PBE gives Al8Ni7Co [Pmmm, orthorhombic] ((001) plane strained biaxially by -0.5%) a mean density of states in a window of roughly ±0.4 eV centred on EF of 0.465 states/eV per atom, a spin polarization around the Fermi energy of -2.18 %, a maximum local spin moment of 0.510 Bohr magnetons, a strain energy of 0.334 meV/atom and a mean biaxial stress (tension positive) of -0.782 GPa.
LDA predicts that SnCu2GeO6 [R3, rhombohedral] has a density of 6.772 g cm⁻³, an average nearest-neighbor distance of 1.940 Å, a cell length a of 5.098 Å, a c-axis length of 13.54 Å and an average first-shell bond length around the Cu site of 2.041 Å.
LDA gives Ti3ZrSi2Ge2 [Pmm2, orthorhombic] (at 16 GPa) a V/N of 13.8 Å³/atom.
PET-MAD-S 1.6 (machine-learned potential) predicts that ZrN [P63/mmc, hexagonal] (ε_biax = -1.5% in the (11-20) plane, all other strains zero) (remark: without LO-TO splitting) has a highest phonon wavenumber at q = 0 (without LO–TO splitting) of 665 cm⁻¹.
PBEsol gives MoCrN2 [P4/mmm, tetragonal] a net magnetic moment μ of 0.46 μB per atom.
PBEsol predicts that Sn2SiGeO8 [Pmmm, orthorhombic] ((001) plane strained biaxially by +0.5%) has a hole effective mass mh* harmonically averaged over directions of 1.671 m_0, a strain energy of 0.875 meV/atom and a mean biaxial stress (tension positive) of 2.923 GPa.
PET-OMat-S (machine-learned potential) predicts that MoWSr2O6 [Fm-3m, cubic] has a bulk modulus B0 of 147 GPa.
rSCAN gives CdCaF4 [R-3m, rhombohedral] (at the lattice parameters of PbCdF4) a calculated bandgap energy of 4.32 eV.